Simulation summary

Compound & Case & Theory & Remark & Result \\
\hline
reaction TiF4* + SiH3* → TiF3* + SiH3F* on Si-terminated C49-TiSi2(021) (axes a < c < b) & - & harmonic transition-state theory on rev-vdW-DF2 & this method missed its lab check on barriers; only an estimate, as no saddle converged; further bonds break past the saddle & log10 of the forward rate constant in s⁻¹ (200 °C, per site at unit coverages) 5.3; log10 of the forward rate constant in s⁻¹ (300 °C, per site at unit coverages) 6.3; log10 of the forward rate constant in s⁻¹ (400 °C, per site at unit coverages) 7.0 \\
the reaction Ru(EtCp)(dmpd)* → Ru(EtCp)* + dmpd* on Ru(0001) precovered with 0.6 dmpd per nm² & 1.59 nm² cell, dmpd: 2,4-dimethylpentadienyl & harmonic transition-state theory on optB88-vdW//rev-vdW-DF2 & the same calculation in rev-vdW-DF2 missed its lab check on clean surfaces' barriers; the path may rise further; only an estimate, as no saddle converged; may be too fast, as any rise to the separated fragments isn't counted; further bonds break past the saddle & log10 of the forward rate constant in s⁻¹ (200 °C) 2.4; log10 of the forward rate constant in s⁻¹ (300 °C) 4.0; log10 of the forward rate constant in s⁻¹ (400 °C) 5.2 \\
surface reaction CNH2_ads → NH2_ads + C_ads over Ni(111) & - & harmonic transition-state theory on rev-vdW-DF2 & this method missed its lab check on barriers & log10 of the forward rate constant in s⁻¹ (200 °C) -7.2; log10 of the forward rate constant in s⁻¹ (300 °C) -3.8; log10 of the forward rate constant in s⁻¹ (400 °C) -1.4; log10 of the backward rate constant in s⁻¹ (300 °C, per site at unit coverages) 2.9 \\
elementary step *CO → *C + *O on Mo(110) in the presence of 12.5 preadsorbed CO per nm² & 1.12 nm² of surface per periodic cell & harmonic transition-state theory on optB88-vdW//rev-vdW-DF2 & the same calculation in rev-vdW-DF2 missed its lab check on clean surfaces' barriers; the barrier may be too high, as the path starts above the reactants' lowest state & log10 of the forward rate constant in s⁻¹ (200 °C) -5.5; log10 of the forward rate constant in s⁻¹ (300 °C) -2.4; log10 of the forward rate constant in s⁻¹ (400 °C) -0.2; log10 of the backward rate constant in s⁻¹ (300 °C, per site at unit coverages) -6.6; log10 of the reaction probability per collision from the gas (300 °C, if the layer doesn't block it) -11.3 \\
reaction Zr(CH3NCH2)(N(CH3)2)* → Zr(N(CH3)2)* + CH3NCH2* on Si-terminated ZrSi2(021) (axes c < a < b) & - & harmonic transition-state theory on r2SCAN+rVV10//rev-vdW-DF2 & the same calculation in rev-vdW-DF2 missed its lab check on barriers; the saddle has no imaginary mode on a rigid slab & log10 of the forward rate constant in s⁻¹ (200 °C) 0.1; log10 of the forward rate constant in s⁻¹ (300 °C) 2.4; log10 of the forward rate constant in s⁻¹ (400 °C) 4.0; log10 of the backward rate constant in s⁻¹ (300 °C, per site at unit coverages) 3.2 \\
the reaction Al(CH2CHCH2)(CH3)* → Al(CH3)* + CH2CHCH2* on Al/Ni-terminated NiAl(110) & - & harmonic transition-state theory on rev-vdW-DF2 & this method missed its lab check on barriers; no saddle was found on the path & log10 of the forward rate constant in s⁻¹ (200 °C) 10.5; log10 of the forward rate constant in s⁻¹ (300 °C) 10.9; log10 of the forward rate constant in s⁻¹ (400 °C) 11.2; log10 of the backward rate constant in s⁻¹ (300 °C, per site at unit coverages) 10.9 \\
c-[CH(O)CHCHCHCH]* + O* → c-[CCH(O)CHCHCH]* + OH* on Rh(211) & - & harmonic transition-state theory on r2SCAN+rVV10//rev-vdW-DF2 & the same calculation in rev-vdW-DF2 missed its lab check on barriers; the slab's lower magnetic state isn't used & log10 of the forward rate constant in s⁻¹ (200 °C, per site at unit coverages) -0.1; log10 of the forward rate constant in s⁻¹ (300 °C, per site at unit coverages) 2.1; log10 of the forward rate constant in s⁻¹ (400 °C, per site at unit coverages) 3.8; log10 of the backward rate constant in s⁻¹ (300 °C, per site at unit coverages) -0.5 \\
reaction Ti(N(CH3)2)3(Cp)* → Ti(N(CH3)2)3* + (Cp)* on Si-terminated TiSi(210) (axes b < c < a) & - & harmonic transition-state theory on optB88-vdW//rev-vdW-DF2 & the same calculation in rev-vdW-DF2 missed its lab check on barriers & log10 of the forward rate constant in s⁻¹ (200 °C) 5.4; log10 of the forward rate constant in s⁻¹ (300 °C) 6.6; log10 of the forward rate constant in s⁻¹ (400 °C) 7.5; log10 of the backward rate constant in s⁻¹ (300 °C, per site at unit coverages) -5.4; log10 of the reaction probability per collision from the gas (300 °C) -1.5 \\